DFT results

compound	symmetry	system	theory	electron work function [eV]
Sb3Te4	R-3m	(0001) surface	r2SCAN+rVV10	4.37
BiNi2Te2	P63/mmc	(0001) surface, no spin	optB86b-vdW	4.88
FeRh₂Sn (221) surface	Fm3̄m	-	r2SCAN meta-GGA	4.32
ScGe2	Cmcm	(130) surface	r2SCAN+rVV10	4.23
MgPt7	Fm-3m	(110) surface	r2SCAN meta-GGA	5.03
B₄VY (211) surface	Pbam	-	r2SCAN meta-GGA	3.90
Zr3S	P42/n	(310) surface	r2SCAN meta-GGA	3.21
AgCu₈ (107) surface	I4/mmm	-	r2SCAN meta-GGA	4.66
AsAuSr (101̄2) surface	P6₃/mmc	-	r2SCAN meta-GGA	3.31
AlCuPt₂ (111) surface	P4/mmm	-	r2SCAN meta-GGA	5.09
Al₂AsSe (211) surface	P4/mmm	-	r2SCAN meta-GGA	4.53
Nb₃Tc (112) surface	P4/mmm	-	r2SCAN meta-GGA	3.59
Al₃Ca₂Ge (202̄5) surface	R3̄m	-	r2SCAN meta-GGA	3.26
BiPd₂Te₃ (001) surface	P2₁	-	r2SCAN meta-GGA	4.82
Co₂Se₁₃Ta₄ (403̄) surface	C2/m	NSP calculation	r2SCAN+rVV10	5.05
GdPd₃ (221) surface	Pm3̄m	-	r2SCAN meta-GGA	3.81
FeSiZr (101) surface	Pnma	-	r2SCAN meta-GGA	3.52
Sc₃Se (021) surface	Pnma	-	r2SCAN meta-GGA	3.19
InMgSc (213̄0) surface	P6₃/mmc	-	r2SCAN meta-GGA	4.01
Tc5Si3	I4/mcm	(211) surface	r2SCAN meta-GGA	4.74
MS2-LiB	P63/mmc	(0001) surface	r2SCAN meta-GGA	2.25
Te₅Tm₂ (010) surface	Cmcm	-	r2SCAN+rVV10	4.92
Ag₂Y₂Zn (011) surface	Immm	-	r2SCAN meta-GGA	3.07
Rh₂ScSi (021) surface	Cmcm	-	r2SCAN meta-GGA	4.14